{"compound": "Ta2MoS4Se2", "space_group": "#187", "system": "+1.5% (0001) biaxial strain", "method": "TM", "density of states within about 0.2 eV of the Fermi level [states/eV per atom]": 0.594}
{"compound": "RuPdP", "space_group": "F-43m", "method": "PBEsol", "density of states within about 0.2 eV of the Fermi level [states/eV per atom]": 0.387, "mean Fermi velocity [10⁵ m/s]": 7.285, "shear modulus (Hill average) [GPa]": 92.10, "Young's modulus (Hill average) [GPa]": 244.5, "elastic constant C11 [GPa]": 464.9, "elastic constant C12 [GPa]": 121.8}
{"compound": "Mg2RhCuO6", "space_group": "R3", "method": "SCAN", "density of states within about 0.2 eV of the Fermi level [states/eV per atom]": 0.541}
{"compound": "L12 TiPd3", "space_group": "Pm-3m", "system": "-3.6% uniaxial strain along [111], other dimensions held", "method": "HSE06", "density of states within about 0.2 eV of the Fermi level [states/eV per atom]": 0.239, "mean Fermi velocity [10⁵ m/s]": 4.054, "energy relative to the unstrained cell [meV/atom]": 23.98, "uniaxial stress, positive in tension [GPa]": -14.69}
{"compound": "USn", "space_group": "P63/mmc", "method": "HSE06", "density of states within about 0.2 eV of the Fermi level [states/eV per atom]": 0.505, "spin polarisation near the Fermi level [%]": -16.14, "largest spin moment on one atom [μB]": 2.585}
{"compound": "Li2IrBr2Cl4", "space_group": "#2", "method": "rev-vdW-DF2", "density of states within about 0.2 eV of the Fermi level [states/eV per atom]": 0.791}
{"compound": "ZrAu7", "space_group": "#225", "method": "PBEsol", "density of states within about 0.2 eV of the Fermi level [states/eV per atom]": 0.771, "shear modulus (Hill average) [GPa]": 28.13, "Young's modulus (Hill average) [GPa]": 79.87, "elastic constant C11 [GPa]": 190.6, "elastic constant C12 [GPa]": 152.8, "elastic constant C44 [GPa]": 36.74}
{"compound": "La6FeCoSn2", "space_group": "#107", "method": "PBEsol", "density of states within about 0.2 eV of the Fermi level [states/eV per atom]": 0.684}
{"compound": "MnCoGe", "space_group": "#107", "method": "PBEsol", "density of states within about 0.2 eV of the Fermi level [states/eV per atom]": 0.752, "mean Fermi velocity [10⁵ m/s]": 2.740, "spin polarisation near the Fermi level [%]": -14.58, "shear modulus (Hill average) [GPa]": 58.23, "Young's modulus (Hill average) [GPa]": 156.1, "elastic constant C12 [GPa]": 110.7}
{"compound": "face-centered cubic Ru", "system": "-0.5% (111) biaxial strain", "method": "PBEsol", "density of states within about 0.2 eV of the Fermi level [states/eV per atom]": 1.038, "mean Fermi velocity [10⁵ m/s]": 6.985, "energy relative to the unstrained cell [meV/atom]": 1.768, "mean in-plane stress, positive in tension [GPa]": -3.892}
{"compound": "GeSe3", "space_group": "#11", "system": "-1.6% (001) biaxial strain", "method": "LAK", "density of states within about 0.2 eV of the Fermi level [states/eV per atom]": 0.093}
{"compound": "MgRuGa", "space_group": "#63", "method": "SCAN", "density of states within about 0.2 eV of the Fermi level [states/eV per atom]": 0.416}